Computed values

intermetallic MnFeCo2 (P4/mmm) | DFT-r2SCAN | width of the hyperbolic range of photon energy 0.00 eV | chroma C* 1 | lightness L* 78 | redness a* 1 | yellowness b* -1 | least plasma energy over polarisations 4.41 eV